{"compound": "the reaction Ru(EtCp)(dmpd)* → Ru(dmpd)* + (EtCp)* on Ru(0001) precovered with 5.0 O per nm²", "system": "1.59 nm² cell, dmpd: 2,4-dimethylpentadienyl", "method": "rev-vdW-DF2", "remark": "this method missed its lab check on clean surfaces' barriers; the saddle is mainly another motion than the bond's breaking", "activation barrier from the adsorbed reactant [eV]": 1.88, "energy of the transition state relative to the gas-phase reactant [eV]": 0.33}